Computed values

Q: What does hybrid DFT (HSE06) give for Na5BrI4 (I4/mmm, #139)?
A: The a-axis lattice constant is 4.534 Å, the cell parameter along the c axis is 31.94 Å, the ρ is 3.553 g cm⁻³, the mean distance to the closest neighbouring atom is 3.121 Å and the minimum distance between any two atoms is 3.004 Å.

Q: What does DFT (LDA) give for a (1 1 0) slab of RhCo4Ga5 (P4/mmm, #123) (6.1 Å film) (remark: doubtful)?
A: The magnetic moment per atom is 0.00 μ_B/atom.

Task: estimate the r2SCAN+rVV10 result for the neutral Ni vacancy (site 3 of 5) in TaNi14Ga (P4/mmm, #123) (32-atom cell).
Answer: average DOS within approximately ±0.4 eV of the Fermi level 0.955 states/eV per atom, near-E_F spin polarization -63.28 %, total spin magnetic moment of the cell 12.79 μ_B and largest single-site spin moment (m_max) 0.996 μ_B

Q: What does hybrid DFT (HSE06) give for the (100) surface of V8W (I4/mmm) (8.9 Å film)?
A: The average DOS within approximately ±0.2 eV of the Fermi level is 0.761 states/eV per atom.